DFT results

| crystal | symmetry | system | functional | remark | result |
|---|---|---|---|---|---|
| Y_Hf–V_O pair at the 180° (010) DW in polar o-phase HfO2 (Pca2_1) | - | with tetragonal displacements continuing across the wall and no slip of the polar layers, defect associate of charge +1 occupying (0, 0, 0) and (-0.25, -0.25, -0.25) in reduced coordinates of the nonpolar parent, 3-fold coordinated oxygen site, 53 Å² of wall per associate | LDA on r2SCAN+rVV10 geometries | not checked against measurements; uncorrected for its images' field, which can attract the wall; the defect changes its form as the wall passes | magnitude of the defect energy difference between the two domains 0.101 eV |
| NiSi | Pnma | S migration by the interstitial mechanism, at rest S takes a site of Ni and pushes that atom out | r²SCAN | not checked against measurements; the small cell strains the saddle, raising its energy; an unconverged hop may be higher; a lower path may have been missed | diffusion barrier along [010] without ZPE correction 1.45 eV; [010] migration barrier ΔE_mig including zero-point vibrational energy (ZPVE) 1.43 eV |
| the gas-phase silylation ZrCl4 + SiH4 → Zr(SiH3)Cl3 + HCl | - | - | ωB97M-V//ωB97X-D3(BJ) | not checked against measurements; the saddle lies below the separated products | Δ‡H at 298 K (singlet PES, referenced to separated reactants) 198.4 kJ mol⁻¹ |
| free-standing rutile (P42/mnm) TiO2(001) slab with 10 cation layers | - | 2×2 slab model with a 84 Å² cross section, 4 H2O added to each of its two faces | r2SCAN+rVV10 | not checked against measurements; sensitive to the arrangement of H; the k-mesh can miss a band edge | VBM depth below the mean vacuum level of the two faces 6.72 eV; electron affinity χ (two-surface average) 4.21 eV; calculated energy band gap (counting any surface states) 2.5 eV |
| amorphous In-Ga-Zn oxide (In:Ga:Zn = 4:1:1) | - | O atom (bonded to 1 In and 2 Ga; 3.27 Å from the defect) at an O vacancy (charge 0; the missing O was bonded to 1 In, 1 Ga and 2 Zn; nearest metals Ga at 1.6 Å, In at 1.7 Å, Zn at 2.4 Å, Zn at 2.5 Å and Zn at 3.5 Å) | r²SCAN | not checked against measurements; a learned potential made the glass; with the core hole its sign may differ | initial-state O 1s core-level binding energy shift relative to the O average in the defect-free film 0.51 eV; O 1s binding energy shift in the initial-state approximation, relative to the same atom without the defect -0.05 eV |
| NiCl2(10-14) surface | - | reaction Ni* + 2 Cl* + 2 SMe2(g) → Ni vacancy + NiCl2(SMe2)2(g) at a top Ni atom (originally bonded to 5 Cl), 1.44 nm² supercell | RPBE//r2SCAN+rVV10 | not checked against measurements; another spin state is close in energy | overall reaction energy, normalized per atom removed 0.12 eV |
| borophosphosilicate glass (Si28B6P4O75, B:P:Si = 3:2:14) | - | one HCl molecule | transition-state theory on r2SCAN+rVV10 | not checked against measurements; the glass is a bond-switching model; for the intact gas, which may also react with the glass; uncertain by an order of magnitude or more; a real film may be far more permeable; in some cells the gas reacts beyond the saddle, or the top is approximate, as no saddle converged | decadic logarithm of the gas permeability coefficient in mol/(m s Pa), low-concentration limit, 200 °C, median of 5 model cells -26.1; decadic logarithm of the gas permeability coefficient in mol/(m s Pa), low-concentration limit, 400 °C, median of 5 model cells -22.9; decadic logarithm of the gas permeability coefficient in mol/(m s Pa), low-concentration limit, 900 °C, median of 5 model cells -19.6 |
| an interstitial O2 molecule in amorphous In-Ga-Zn oxide (In:Ga:Zn = 1:3:2) | - | mean over sites beside voids | HSE06 | a learned potential made the glass; not checked against measurements, and a related check on crystals missed | charge-state transition level (0/2-) under the CBM 0.72 eV; charge-state transition level (0/1-) under the CBM 0.78 eV; charge-state transition level (1-/2-) under the CBM 0.66 eV |
| the gas-phase dissociation HfCl3(O2CH) → HfCl3 + O2CH | - | - | B2GP-PLYP-D3(BJ)//ωB97X-D3(BJ) | not checked against measurements | energy required to break the bond at T = 0 K 5.84 eV |
| gas-phase reaction SiMe2Cl2 + HF → SiMe2FCl + HCl | - | - | ωB97M-V//PBE0-D3(BJ) | - | enthalpy change of the reaction at 298 K -45.7 kJ mol⁻¹; reaction free energy at 298 K and 1 bar -48 kJ mol⁻¹; reaction free energy at 500 K and 1 bar -50 kJ mol⁻¹; reaction free energy at 700 K and 1 bar -51 kJ mol⁻¹ |
| a Si dangling bond (backed by three N) near the interface of Si3N4 on the polar faces of GaN | - | 5.1 Å into the amorphous Si3N4 from interface 2, the N face, (000-1), of GaN against Si3N4, total charge 0, reaction: Si• + H2 → Si-H + H | LC-ωPBE | one path at one site in one model; not checked against measurements | forward energy barrier 0.44 eV; ETS − EFS 0.24 eV; reaction energy, ΔE 0.20 eV |
| a-Al2O3 with a surface OH coverage of 7.2 per nm² | - | inhibitor layer of butyltrihydroxysilane (bound by Si(nBu)(OH)3 + OH* → SiC4H11O3* + H2O), lateral cell area 1.11 nm², 0.9 molecules per square nanometre | r2SCAN+rVV10 | one patch of a glass that a learned potential made; sensitive to the site; the slab has a lower form | mean O-Al bond length to the surface 1.73 Å; Bader charge of the largest adsorbed moiety of a molecule, averaged over the molecules -0.90 e; supercell dipole moment change from the uninhibited surface, positive when the positive end points to the vacuum 0.03 e Å |
| N-terminated rock-salt TaN(111), 7 atomic planes thick, sandwiched between MnP-type NiSi(010) | - | films in order from the bottom, supercell of 3/10/3 surface cells, strained ≤ 2.3% to match, close-packed rows of each film at 7° then 7° to those of the film below | LAK + Landauer transport | the same calculation in r2SCAN missed its lab check on sharp joins of pure metals; an idealized interface; a layer is distorted or partly rebuilt | area-normalized resistance 8.81 fΩ m²; average probability of electron reflection 82.8 %; ballistic Landauer conductance per unit area 0.09396 ×10¹⁵ S/m² |
| bare Si(100), with buckled dimers (p(2×2)) | - | Si atom (in C3H9Si; bonded to 3 C, and to Si of the surface) of the adsorbed product of the step SiMe3(NMe2) → SiMe3* + NMe2*, coverage 0.85 per nm² | r2SCAN+rVV10 | the product may have lower forms | distance from Si to its nearest bonded C neighbour 1.87 Å; maximum Si–C bond length 1.88 Å; Si–Si bond distance to the substrate surface 2.36 Å; perpendicular height above the outermost heavy atom of the adsorbate-free substrate 1.9 Å |
| beta-Ga2O3 | C2/m, No. 12 | diffusion of interstitial Fe, path: the lowest for long-range travel along one line, charge +3 | r²SCAN | a rival form or path lies close; not checked against measurements | ΔVm (> 0 if the migration barrier rises under compression) -1.2 Å^3 |
| C replacing Si at the coincidence heterointerface of the tetragonal polymorph of WSi2, (110) face, and the Ti-terminated (111) face of TiN | - | one impurity atom per 0.71 nm², near-coincidence match of 4:9 surface cells, in-plane rotation 0.2°, misfit accommodated by straining TiN 1.2% and 0.4% | PBEsol | the same calculation in r2SCAN missed its lab check; an idealized interface, with no sites tried inside the TiN; the conductor would break within itself first | effect of solute on work of separation, per solute atom, Rice-Wang (positive = cohesion-enhancing, negative = embrittling), TiN-side fracture surface carrying the solute -0.29 eV |
| cyclo[CCCH2CH2CH(O)CHCH2CH2]* + O* → cyclo[CCCH2CH2CCH(O)CH2CH2]* + OH* on Ir(211) | - | - | rev-vdW-DF2 | not checked against measurements | reaction energy at infinite separation of the adsorbed species 0.24 eV |
| CH2CNH(a) → CH2CN(a) + H(a) on the Si-terminated (111) face of CoSi2 | - | - | r2SCAN+rVV10//rev-vdW-DF2 | the same calculation in rev-vdW-DF2 missed its lab check | barrier height from the adsorbed reactant to the transition state 1.68 eV; transition-state energy relative to the gas-phase reactant -0.90 eV |
| clean (100)-oriented TiN surface | - | W(CO)6 adsorbed, surface cell area 1.16 nm² | transition-state theory on rev-vdW-DF2//r2SCAN+rVV10 | not checked against measurements | Arrhenius activation energy for molecular desorption (250 °C) 1.09 eV; log10 of the rate coefficient for molecular desorption in s⁻¹ at 150 °C 6.4; log10 of the rate coefficient for molecular desorption in s⁻¹ at 250 °C 8.9; log10 of the rate coefficient for molecular desorption in s⁻¹ at 350 °C 10.6; log10 of the rate coefficient for molecular desorption in s⁻¹ at 450 °C 11.8 |
| adsorbed O3 on clean MgO(100) | - | undissociated, 0.71 molecules/nm² | r2SCAN+rVV10 | the gap nearly closes, so it's sensitive to the cell and method | distortion energy of the surface on adsorption 0.08 eV; deformation energy of the adsorbate 0.05 eV; adsorbate-slab interaction energy, excluding deformation energies -1.05 eV; nonlocal vdW term of the adsorption energy -0.16 eV; adsorption ΔZPE 0.04 eV; highest-frequency harmonic mode of the adsorbate 1112 cm^-1 |
| an extra K atom in amorphous MgAl2O4 | - | Fermi level at mid-gap | DD-PBE0 on r2SCAN geometries | not checked against measurements; a learned potential made the glass | lowest-energy charge state 1 e |
| dissociation of adsorbed CF3C(O)2CHC(O)CF(O)O into adsorbed CF3C(O)2CHC(O)CFO and O on Cu(111) | - | - | harmonic transition-state theory on optB88-vdW//rev-vdW-DF2 | the same calculation in rev-vdW-DF2 missed its lab check on barriers | log10(k1/s⁻¹), forward step, T = 200 °C 11.9; log10(k1/s⁻¹), forward step, T = 300 °C 12.1; log10(k1/s⁻¹), forward step, T = 400 °C 12.2; lg(k_rev/s⁻¹) at 300 °C, site-normalised, unit coverages 5.6 |
| amorphous Ga-Zn mixed oxide with a molar Ga-to-Zn ratio of 2:1 | - | Zn atom (neighbours O at 1.93, 1.95, 2.08 and 2.10 Å; H at 1.79 Å; nearest metal Zn at 2.94 Å; 1.79 Å from the defect) at interstitial H (charge 0; as H on metal; nearest metals Zn at 1.8 Å, Zn at 1.9 Å, Zn at 2.8 Å, Zn at 3.1 Å and Ga at 3.3 Å) | LAK on r2SCAN geometries | a learned potential made the glass; the isotropic part lacks core polarization; this form is never the stable one in HSE06 | ⁶⁷Zn Fermi contact coupling constant -48.2 MHz; smallest-magnitude principal component of the zinc-67 hyperfine interaction -30.8 MHz; zinc-67 principal hyperfine parameter A of intermediate magnitude -51.3 MHz; principal ⁶⁷Zn HFCC (largest in magnitude) -62.7 MHz |
| gas-phase dissociation SiMe2(NH2) → SiMe2 + NH2 | - | - | ωB97M-V//ωB97X-D3(BJ) | not checked against measurements | energy required to break the bond at T = 0 K 3.33 eV |